Relaxed structures from a DFT study of the etch step (*Si)2(*SiCl)SiCl + HCl(g) → (*Si)2SiCl2 + *SiHCl (HCl breaking the Si-Si dimer bond; doped with As; As in place of a subsurface Si, two bonds from the site) on Si(100)-(2×1), with one Cl on each dimer atom

They can include metastable forms, forms that only their symmetry keeps from distorting, and reference structures, such as a clean host or a free molecule. Many lattices were held, and may come from another functional. Learned potentials proposed many of the starting structures, and made any amorphous part.

A slab (1 As, 9 Cl, 17 H and 55 Si atoms, net moment 1 μB), relaxed in r2SCAN+rVV10 with the first 32 atoms held:
82
Lattice="10.8715 0 0 0 10.8715 0 0 0 27.5" pbc="T T F"
H 0.805 0.805 6.004
H 6.24 0.804 6
H 1.913 1.913 6.004
H 7.35 1.914 6
H 3.523 3.523 6.004
H 8.958 3.522 6
H 4.63 4.63 6.004
H 10.068 4.632 6
H 0.804 6.24 6
H 6.241 6.241 6.004
H 1.914 7.35 6
H 7.348 7.348 6.004
H 3.522 8.958 6
H 8.959 8.959 6.004
H 4.632 10.068 6
H 10.066 10.066 6.004
Si 0 0 6.927
Si 5.436 0 6.927
Si 2.718 2.718 6.927
Si 8.154 2.718 6.927
Si 0 5.436 6.927
Si 5.436 5.436 6.927
Si 2.718 8.154 6.927
Si 8.154 8.154 6.927
Si 4.077 1.359 8.286
Si 9.513 1.359 8.286
Si 1.359 4.077 8.286
Si 6.795 4.077 8.286
Si 4.077 6.795 8.286
Si 9.513 6.795 8.286
Si 1.359 9.513 8.286
Si 6.795 9.513 8.286
Si 8.134 0.019 9.638
Si 5.469 2.688 9.637
Si 10.853 2.737 9.638
Si 8.183 5.402 9.636
Si 2.688 5.469 9.637
Si 0.019 8.134 9.638
Si 5.402 8.183 9.636
Si 2.737 10.853 9.638
Si 1.353 1.353 10.909
Si 4.023 4.023 10.877
Si 6.849 6.85 10.875
Si 9.518 9.518 10.909
Si 6.797 1.355 11.065
Si 9.516 4.074 11.065
Si 1.355 6.797 11.065
Si 4.074 9.516 11.064
Si 0 0 12.228
Si 2.701 2.701 12.24
As 5.435 5.437 12.191
Si 8.17 8.17 12.239
Si 8.159 2.712 12.445
Si 2.712 8.159 12.445
Si 5.435 -0.001 12.455
Si -0.001 5.435 12.455
Si 9.58 1.292 13.706
Si 4.001 1.411 13.7
Si 1.412 4.002 13.7
Si 6.753 4.122 13.72
Si 4.12 6.754 13.723
Si 9.456 6.868 13.7
Si 6.867 9.457 13.7
Si 1.292 9.58 13.706
Si 2.208 0.5 14.914
Si 0.5 2.208 14.915
Si 4.914 3.216 14.876
Si 3.215 4.914 14.878
Si 7.657 5.956 14.887
Si 5.955 7.658 14.888
Si 10.37 8.661 14.912
Si 8.661 10.37 14.911
Cl 2.715 0.019 16.847
Cl 0.021 2.712 16.849
Cl 5.437 2.756 16.818
Cl 2.756 5.431 16.821
Cl 8.13 5.413 16.812
Cl 5.414 8.131 16.813
Cl 10.869 8.148 16.841
Cl 8.149 10.87 16.84
H 3.23 3.168 18.5
Cl 2.785 2.758 19.63

A slab (1 As, 9 Cl, 17 H and 55 Si atoms, net moment 1 μB), relaxed in r2SCAN+rVV10 with the first 32 atoms held:
82
Lattice="10.8715 0 0 0 10.8715 0 0 0 27.5" pbc="T T F"
H 0.805 0.805 6.004
H 6.24 0.804 6
H 1.913 1.913 6.004
H 7.35 1.914 6
H 3.523 3.523 6.004
H 8.958 3.522 6
H 4.63 4.63 6.004
H 10.068 4.632 6
H 0.804 6.24 6
H 6.241 6.241 6.004
H 1.914 7.35 6
H 7.348 7.348 6.004
H 3.522 8.958 6
H 8.959 8.959 6.004
H 4.632 10.068 6
H 10.066 10.066 6.004
Si 0 0 6.927
Si 5.436 0 6.927
Si 2.718 2.718 6.927
Si 8.154 2.718 6.927
Si 0 5.436 6.927
Si 5.436 5.436 6.927
Si 2.718 8.154 6.927
Si 8.154 8.154 6.927
Si 4.077 1.359 8.286
Si 9.513 1.359 8.286
Si 1.359 4.077 8.286
Si 6.795 4.077 8.286
Si 4.077 6.795 8.286
Si 9.513 6.795 8.286
Si 1.359 9.513 8.286
Si 6.795 9.513 8.286
Si 8.135 0.019 9.638
Si 5.47 2.688 9.636
Si 10.852 2.737 9.638
Si 8.183 5.402 9.637
Si 2.688 5.47 9.636
Si 0.019 8.134 9.638
Si 5.402 8.183 9.636
Si 2.738 10.852 9.639
Si 1.352 1.353 10.908
Si 4.023 4.024 10.874
Si 6.846 6.847 10.877
Si 9.516 9.516 10.909
Si 6.798 1.355 11.064
Si 9.516 4.074 11.065
Si 1.355 6.798 11.065
Si 4.074 9.515 11.065
Si 2.7 2.703 12.235
As 5.434 5.434 12.195
Si 8.168 8.169 12.24
Si -0.001 10.87 12.227
Si 8.158 2.713 12.445
Si 2.714 8.157 12.446
Si 10.87 5.436 12.455
Si 5.438 10.87 12.453
Si 9.577 1.29 13.705
Si 4.007 1.417 13.692
Si 1.417 4.007 13.698
Si 6.752 4.118 13.725
Si 4.12 6.751 13.726
Si 9.454 6.866 13.7
Si 6.867 9.455 13.702
Si 1.289 9.575 13.705
Si 2.208 0.505 14.894
Si 0.501 2.21 14.903
Si 4.914 3.213 14.885
Si 3.214 4.914 14.889
Si 7.656 5.955 14.889
Si 5.955 7.657 14.891
Si 10.366 8.66 14.912
Si 8.66 10.37 14.914
Cl 2.71 0.018 16.84
Cl 0.034 2.7 16.848
Cl 5.432 2.734 16.817
Cl 2.746 5.428 16.822
Cl 8.132 5.412 16.813
Cl 5.412 8.128 16.818
Cl 10.864 8.151 16.842
Cl 8.158 10.867 16.845
H 2.6 2.102 18.489
Cl 2.746 2.681 19.623

A slab (1 As, 9 Cl, 17 H and 55 Si atoms, net moment 1 μB), relaxed in r2SCAN+rVV10 with the first 32 atoms held:
82
Lattice="10.8715 0 0 0 10.8715 0 0 0 27.5" pbc="T T F"
H 0.805 0.805 6.004
H 6.24 0.804 6
H 1.913 1.913 6.004
H 7.35 1.914 6
H 3.523 3.523 6.004
H 8.958 3.522 6
H 4.63 4.63 6.004
H 10.068 4.632 6
H 0.804 6.24 6
H 6.241 6.241 6.004
H 1.914 7.35 6
H 7.348 7.348 6.004
H 3.522 8.958 6
H 8.959 8.959 6.004
H 4.632 10.068 6
H 10.066 10.066 6.004
Si 0 0 6.927
Si 5.436 0 6.927
Si 2.718 2.718 6.927
Si 8.154 2.718 6.927
Si 0 5.436 6.927
Si 5.436 5.436 6.927
Si 2.718 8.154 6.927
Si 8.154 8.154 6.927
Si 4.077 1.359 8.286
Si 9.513 1.359 8.286
Si 1.359 4.077 8.286
Si 6.795 4.077 8.286
Si 4.077 6.795 8.286
Si 9.513 6.795 8.286
Si 1.359 9.513 8.286
Si 6.795 9.513 8.286
Si 8.135 0.019 9.639
Si 5.47 2.688 9.636
Si 10.853 2.737 9.639
Si 8.183 5.402 9.636
Si 2.688 5.47 9.636
Si 0.019 8.134 9.638
Si 5.402 8.183 9.636
Si 2.737 10.852 9.638
Si 1.353 1.353 10.91
Si 4.022 4.021 10.874
Si 6.848 6.848 10.876
Si 9.518 9.518 10.91
Si 6.798 1.355 11.065
Si 9.516 4.074 11.065
Si 1.355 6.798 11.065
Si 4.074 9.516 11.065
Si 0 0 12.23
Si 2.702 2.701 12.239
As 5.435 5.434 12.19
Si 8.17 8.169 12.239
Si 8.16 2.711 12.446
Si 2.712 8.16 12.445
Si 5.435 0 12.454
Si 0 5.435 12.455
Si 9.581 1.292 13.708
Si 4.004 1.414 13.7
Si 1.414 4.003 13.699
Si 6.751 4.117 13.721
Si 4.119 6.751 13.717
Si 9.459 6.868 13.7
Si 6.869 9.46 13.699
Si 1.292 9.58 13.707
Si 2.211 0.501 14.914
Si 0.503 2.21 14.914
Si 4.914 3.215 14.885
Si 3.214 4.916 14.881
Si 7.655 5.957 14.878
Si 5.955 7.656 14.877
Si 10.37 8.662 14.914
Si 8.662 10.37 14.915
Cl 2.724 0.007 16.843
Cl 0.015 2.722 16.845
Cl 5.44 2.768 16.821
Cl 2.758 5.449 16.815
Cl 8.104 5.433 16.82
Cl 5.425 8.111 16.818
Cl 10.866 8.151 16.843
Cl 8.149 10.864 16.845
H 5.576 5.767 18.485
Cl 5.36 5.478 19.714

A slab (1 As, 9 Cl, 17 H and 55 Si atoms, net moment 1 μB), relaxed in r2SCAN+rVV10 with the first 32 atoms held:
82
Lattice="10.8715 0 0 0 10.8715 0 0 0 27.5" pbc="T T F"
H 0.805 0.805 6.004
H 6.24 0.804 6
H 1.913 1.913 6.004
H 7.35 1.914 6
H 3.523 3.523 6.004
H 8.958 3.522 6
H 4.63 4.63 6.004
H 10.068 4.632 6
H 0.804 6.24 6
H 6.241 6.241 6.004
H 7.348 7.348 6.004
H 1.914 7.35 6
H 3.522 8.958 6
H 8.959 8.959 6.004
H 4.632 10.068 6
H 10.066 10.066 6.004
Si 0 0 6.927
Si 5.436 0 6.927
Si 2.718 2.718 6.927
Si 8.154 2.718 6.927
Si 0 5.436 6.927
Si 5.436 5.436 6.927
Si 2.718 8.154 6.927
Si 8.154 8.154 6.927
Si 4.077 1.359 8.286
Si 9.513 1.359 8.286
Si 1.359 4.077 8.286
Si 6.795 4.077 8.286
Si 4.077 6.795 8.286
Si 9.513 6.795 8.286
Si 1.359 9.513 8.286
Si 6.795 9.513 8.286
Si 8.139 0.014 9.635
Si 5.468 2.689 9.635
Si 10.867 2.74 9.633
Si 8.176 5.411 9.634
Si 2.688 5.471 9.647
Si 0.022 8.132 9.646
Si 5.399 8.17 9.633
Si 2.727 10.861 9.637
Si 1.367 1.376 10.931
Si 4.026 4.022 10.883
Si 6.826 6.831 10.899
Si 9.519 9.516 10.914
Si 9.557 4.112 11.031
Si 4.04 9.487 11.035
Si 6.802 1.353 11.053
Si 1.358 6.8 11.088
Si 0.008 0.006 12.227
As 5.422 5.414 12.236
Si 8.165 8.159 12.242
Si 2.722 2.72 12.281
Si 8.221 2.732 12.362
Si 5.414 10.823 12.382
Si 0.003 5.453 12.492
Si 2.696 8.167 12.485
Si 4.005 1.315 13.653
Si 9.586 1.334 13.662
Si 1.419 4.007 13.749
Si 6.877 4.119 13.663
Si 9.462 6.913 13.745
Si 6.823 9.449 13.656
Si 1.244 9.587 13.748
Si 4.128 6.758 13.767
H 4.198 4.027 14.744
Si 5.226 2.926 14.777
Si 8.548 10.48 14.83
Si 2.201 0.494 14.927
Si 0.493 2.203 14.929
Si 7.673 5.963 14.902
Si 5.967 7.66 14.908
Si 10.23 8.803 14.944
Si 2.777 5.361 15.12
Cl 1.466 6.836 15.765
Cl 7.999 0.132 16.738
Cl 5.72 2.497 16.701
Cl 8.133 5.403 16.827
Cl 5.427 8.129 16.837
Cl 2.735 0.01 16.854
Cl 10.851 2.696 16.859
Cl 3.321 4.735 17.008
Cl 10.348 8.659 17.007
